Calculated properties

Within r2SCAN+U, MoO₂(SeO₃) (Cc) is found to have a net moment of 0.00 μB per atom.